First-principles data

| compound | symmetry | case | theory | remark | result |
|---|---|---|---|---|---|
| one Cr atom on free-standing monolayer 1H-MoS2 with two S vacancies, one in each face and as close as they can be, at 4% biaxial tension | - | where it lands, in a periodic sheet of 79 atoms | HSE06+rVV10 on r2SCAN+rVV10 geometries | - | HOMO level, with the atom-side vacuum level as zero -5.89 eV; ε_LUMO relative to E_vac on the atom's side -4.78 eV |
| gas-phase dissociation YCl3(NMe3)⁺ (in loosely held pieces) → YCl2(NMe3) + Cl⁺ | - | - | ωB97M-V//ωB97X-D3(BJ) | not checked against measurements | energy change on dissociation at 0 K 9.83 eV |
| vitreous ZnSnO3 | - | reaction Zn-O + HCl → Zn-Cl + H-O of one molecule with one Zn-O bond, local environment of one typical 2.1 Å bond: 6 O around the attacked Zn, 3 Zn and 1 Sn around the departing O, with angles of 89°, 107° and 148° to the bond at the latter | rev-vdW-DF2 on r2SCAN+rVV10 geometries | the same calculation in r2SCAN+rVV10 missed its lab check on reaction energies; a learned potential made the glass; other bonds change too; the search is unsure in glasses with a metal; the molecule falls apart with no barrier; the energy may include a settling of the glass | energy of reaction from the separated gas molecule and glass, negative when energetically favored 1.30 eV |
| O_i in a-InGaZnO4 (quench rate 270 K/ps) | - | site where it relaxes to a peroxide ion at charge 0, O bonded to In (2.15 Å), In (2.21 Å), Zn (2.36 Å) and its partner O to Zn (1.99 Å), Zn (2.12 Å) | HSE06 (relaxed in HSE06) | a learned potential made the glass; not checked against measurements, and a related check on crystals missed; one site in one model; a lower form of another sort isn't counted | (0/−1) defect level below the bottom of the conduction band 0.43 eV; (−1/−2) defect level below the bottom of the conduction band 1.41 eV; (0/−1) defect level above the top of the valence band 2.11 eV; (−1/−2) defect level above the top of the valence band 1.14 eV |
| interstitial Li in amorphous Hf41Si11N48 | - | largest-void insertion with ionic relaxation, mean of the per-site values | r²SCAN | a learned potential made the glass | Bader charge of Li at rest 0.87 e; Bader volume of Li at rest 3.4 Å3; magnetic moment of Li at its equilibrium site 0 μ_B; nearest-neighbour distance from Li at its equilibrium position 1.99 angstrom |
| a-Ga-Zn-O (cation ratio Ga:Zn = 5:1) | - | O atom (bonded to 1 Ga and 2 Zn; 3.78 Å from the defect) at interstitial H (charge -1; as a hydroxyl; nearest metals Ga at 2.5 Å, Ga at 2.5 Å, Ga at 2.5 Å, Zn at 2.6 Å and Ga at 3.2 Å) | HSE06 on r2SCAN geometries | such values missed their lab check; a learned potential made the glass; metals trap two of the electrons | C_Q(¹⁷O) 5.37 MHz |
| O vacancy with added NH near the a-Al2O3/a-SiO2 interface | - | 1.2 Å deep in a-Al2O3, measured from interface 1 | TASK | one site in one model; one charge is only metastable; the glass itself may hold the carrier; the passivant doesn't stay bonded at the defect; the defect moves or rebonds away from this site; an unsure charge correction; the same calculation in HSE06 missed its lab check | E(+6/+4) − EV, with EV of amorphous Al2O3 -0.61 eV |
| [Cr(C3H3O4)(H2O)4]²⁺(aq) | - | octahedral, quartet, ligand bound by 2 carboxyl O, protonated at carboxyl O; ligand, in any protonation state: malonate | ωB97M-V/SMD//B3LYP-D4 with 12 explicit outer waters | - | total charge on the outer waters from IAO population analysis 0.78 e |
| InAl3P4 | P-43m | substitutional Co on the In site, ordered alloy | HSE06 | this method missed its lab check on levels | zero-phonon line energy E_ZPL for capture of an electron by the defect with charge 0 2.10 eV; Franck–Condon shift for electron capture at charge 0 0.21 eV; avg. phonon energy (e⁻ capture at q = 0) 36 meV; Huang–Rhys factor (lower bound) for electron capture in the 0 charge state 5.9; configuration-coordinate crossing-point barrier for electron capture by the 0 charge state 4.22 eV; photoluminescence peak energy for radiative recombination of a conduction-band electron with the defect in charge state 0 1.89 eV |
| C | Fd-3m | Pd at a substitutional site, charge +2, atom: C with 3 C at 1.50 Å and 1 Pd at 1.85 Å, 1.9 Å from the defect | HSE06 ΔSCF on r2SCAN geometries | such values missed their lab check; one k-point can split like atoms by about 0.3 eV | change in carbon 1s binding energy from its perfect-crystal value 1.61 eV |
| the aqueous cleavage of the Ge-Ge bond of Ge(GeH3)(OH)2-GeH3 (a cluster model of germanium) by OH⁻ | - | 1 further explicit water, etchant at 1 mol/L, associative path | ωB97M-V/SMD//B3LYP-D4 | this method missed its lab check; the change with temperature is unreliable; with so few waters the barrier may be far off; ωB97M-V's barriers for Ge and SiGe are far above those from measured etch rates | free energy of activation ΔG_act (80 °C, max. rise from reactants or any prior minimum) 58.2 kJ/mol; log10 of the per-bond transition state theory rate in s⁻¹ at 80 °C in 1 M etchant 4.3 |
| Y,Cl-codoped monoclinic ZrO2 (P21/c) with Y on 6.25% of cation sites and Cl on 3.12% of anion sites | - | fully relaxed Zr30Y2O62Cl2 supercell, one special quasi-random structure | LDA | not checked against measurements | energy relative to the polar orthorhombic Pca2_1 phase -46.3 meV per formula unit |
| NbSi2 | P6222 | Ti diffusion by exchange with a vacancy, substitutional on the Nb site, paired with V_Nb | optB86b-vdW on r2SCAN geometries | the same calculation in r2SCAN missed its lab check; an upper bound | diffusion activation energy at constant vacancy concentration 4.55 eV |
| SnS-type SnSiSSe monolayer in which Si and S sit on the upper side and Sn and Se on the lower side | - | with the off-centring along the diagonal, lattice relaxed independently | PBEsol | not checked against measurements; the gap closes away from the polar form, so it's sensitive to the k-mesh | E_tot w.r.t. the polar form 74.89 meV per 4-atom cell |
| GaN | - | defect pair of substitutional Li on the Ga site and substitutional Mn on the Ga site, charge 0, Cs symmetry, local vibrational mode: the 2nd highest of 7, mostly of atoms other than the defect's Li | r²SCAN | may lie within the host's longitudinal optical band | mode kinetic energy fraction on N at 1.99 Å from the defect Li atom (higher value of 2 such neighbors) 0.38; fractional contribution to the mode's kinetic energy from the smaller contributor of 2 nitrogen atoms 1.99 Å from the defect's lithium 0.20; normalized kinetic energy distribution (KED) weight in the mode for a neighboring N atom 2.00 Å away from the defect's Li 0.04; fractional contribution to the mode kinetic energy from a N atom in the neighbourhood of the defect 0.04; normalized kinetic energy distribution (KED) weight in the mode for a neighboring N atom 2.21 Å away from the defect's Li 0.02 |
| uncoated rutile-phase TiO2(110) | - | ordered monolayer of the phosphonic acid C10H6F17O3P (R-PO(OH)2 → RPO3H* + H*, R = 1H,1H,2H,2H-perfluorodecyl, H* on a surface anion) | r2SCAN+rVV10 on rev-vdW-DF2 geometries | not checked against measurements; sensitive to the slab's thickness; a small difference, which magnifies errors | grafting energy per additional molecule between grafting densities of 2.09 and 2.61 nm⁻² (negative = favourable) -3.3 eV; grafting energy per additional molecule between grafting densities of 2.61 and 3.49 nm⁻² (negative = favourable) -1.5 eV |
| (101) surface of α-cristobalite SiO2 with 4.9 Q³ silanols/nm² | - | band of the Si-O stretch of OH bonded to Si (mixed with the motion of the slab's own bonds; 3 modes per cell) at the reacting site after the step O-H* + HfI4 → O-HfI3* + HI, supercell cross-section 1.6 nm² | PBEsol | not checked against measurements; the product may have lower forms; rough, from few k-points | in-plane IR intensity per cell (x + y) 220 km/mol |
| zinc blende Al0.75Sc0.25N co-doped with 8.33% Ca and 8.33% Ti on the cation sites | - | fully relaxed Al28Sc12Ti4Ca4N48 supercell, one special quasi-random structure | r2SCAN+rVV10 | - | average Bader charge of Al 2.48 e; average Bader charge of Sc 1.85 e; average Bader charge of Ca 1.42 e; average Bader charge of Ti 2.01 e; average Bader charge of N -2.19 e |
| AlAs | - | defect pair of substitutional C on the As site and substitutional Si on the Al site, charge 0, C3v symmetry, local vibrational mode: the 3rd highest of 5 found about its light atoms, mostly of atoms other than the defect's Si and C, 2-fold degenerate, in a phonon gap | r²SCAN | its lab check passed, but had no case like this; further local modes may be missing | Δω_harm (²⁸Si→³⁰Si at defect Si) -0.3 cm⁻¹ |
| encounter complex of CuI and CH3OH en route to the oxidative-addition product CuH(CH3O)I in the gas phase | - | singlet state | ωB97M-V//ωB97X-D3(BJ) | not checked against measurements | enthalpy at 298 K with respect to the infinitely separated reactants -104.9 kJ/mol |
| C on O's site with added H near the interface of amorphous Al2O3 on β-Ga2O3(-201) | - | 0.8 Å from interface 1 on the β-Ga2O3 side | HISS | one site in one model; the defect moves or rebonds away from this site; the passivant doesn't stay bonded at the defect; an unsure charge correction; not checked against measurements | dissociation energy for release of a free H atom, defect charge q = +6 in both initial and final states 1.22 eV; binding energy (positive if bound) relative to a free H atom (Fermi level at the VBM of β-Ga2O3) 5.83 eV; binding energy (positive if bound) relative to a free H atom (Fermi level at mid-gap of β-Ga2O3) 3.15 eV |
| elementary step CH3OH* → CH3* + OH* over Ru(10-15) at an (EtCp) precoverage of 1.8 per nm² | - | cell cross-section 1.69 nm^2 | harmonic transition-state theory on RPBE//rev-vdW-DF2 | only an estimate, as no saddle converged | lg(k_fwd/s⁻¹) at 200 °C 6.8; lg(k_fwd/s⁻¹) at 300 °C 7.8; lg(k_fwd/s⁻¹) at 400 °C 8.6; log10(k_rev/s⁻¹) at 300 °C, per site at unit coverages -3.5 |
| MgZnO2 | Pmc21 | substitutional Na on the Zn site, ordered alloy | HSE06 | a charge may not be stable; a further charge may be stable; not checked against measurements | highest thermodynamically stable charge state 1 e |
| the aqueous cleavage of the Ti-O bond of Ti(OH)3-OTi(OH)3 (a cluster model of TiO2) by HCl | - | 3 further explicit waters, etchant at 1 mol/L, its parts already together, a path on which the metal first binds the new group | LC-ωPBE-D3(BJ)/SMD//B3LYP-D4 | this method missed its lab check; the metal has fewer neighbors than in many solids, so may react far more easily than its film; the metal may hold too few waters; ωB97M-V's barriers on metals are below measured ones; forms with a further bridge, which can be much lower, were left out | free energy of activation ΔG_act (25 °C, max. rise from reactants or any prior minimum) 39.3 kJ/mol; log10 k (Eyring, per bond, k in s⁻¹, 25 °C, 1 M preassociated etchant) 5.9 |
| Zn/W co-substituted Pca2₁ ZrO2 (Zn on 6.25% of cation sites, W on 6.25% of cation sites) | - | fully relaxed Zr28Zn2W2O64 supercell, one special quasi-random structure | r2SCAN+rVV10 | not checked against measurements | a-axis lattice constant 5.263 angstrom; lattice constant b 5.037 angstrom; unit-cell edge c 5.069 angstrom |
| clean Rh(111) | - | ordered monolayer of the carboxylic acid C8H8O2 (R-COOH → RCOO* + ½ H2, R = benzyl) | r2SCAN+rVV10 on rev-vdW-DF2 geometries | not checked against measurements; a small difference, which magnifies errors | grafting energy per additional molecule between grafting densities of 3.22 and 4.02 nm⁻² (negative = favourable) -1.7 eV; grafting energy per additional molecule between grafting densities of 4.02 and 4.60 nm⁻² (negative = favourable) 0.1 eV |
| wurtzite ZnO | P63mc | Ag on Zn's site next to Ga on Zn's site, charge +1, spin 1/2, about C1 symmetry, nucleus: Ag with 4 O at 2.08 to 2.43 Å, part of the defect and with the most spin | PBEsol on HSE06 geometries | - | net spin within the atom's Voronoi cell 0.337 electrons |
| TiSi2 | Cmcm | substitutional Cr on the Ti site | PBEsol on r2SCAN geometries | not checked against measurements | dissolution energy of Cr with elemental bulk Cr and Ti as reference states 2.03 eV |
| HfSiO4 | I41/amd | Si on Hf's site next to Y on Hf's site, charge -2, spin 1/2, about C1 symmetry, nucleus: O with 2 Si at 1.65 to 1.70 Å and 1 Y at 2.39 Å, 1.7 Å from the atom with the most spin | r2SCAN on HSE06 geometries | in a test radical the isotropic part was over 25% off the all-electron value | a_iso(¹⁷O) -64.1 MHz; ¹⁷O anisotropic HFCC A_aniso (A∥ = A_iso + 2A_aniso) -7.06 MHz |
| Pd2In | Pnma | - | r2SCAN + spin-orbit coupling + Boltzmann transport | the same calculation in r2SCAN missed its lab check | ρa(673 K), phonon-limited 55.4 μΩ-cm; electron-phonon resistivity at 673 K along [010] 23.6 μΩ-cm; ρph along the c axis at 673 K 17.2 μΩ-cm; average electrical resistivity over crystal directions at 673 K, phonon scattering only 25.3 μΩ-cm |
| reaction Si2H6* → 2 SiH3* on Si-terminated IrSi(011) (axes b < a < c) precovered with 2.5 CH2CHCH2 per nm² | - | cell cross-section 1.57 nm^2 | optB88-vdW//rev-vdW-DF2 | the same calculation in rev-vdW-DF2 missed its lab check on clean surfaces' barriers; the path may rise further; only an estimate, as no saddle converged | Ea of the reverse step, with the products adsorbed apart as the reference 3.02 eV |
| activated complex in the gas-phase protolytic reaction between Ru(NH2)2F3 and NH3 that yields Ru(NH2)3F2 and HF | - | doublet PES | ωB97X-D3(BJ) | - | length of the forming H–F bond 1.10 angstrom; Mayer bond index for the forming H-F bond 0.56 |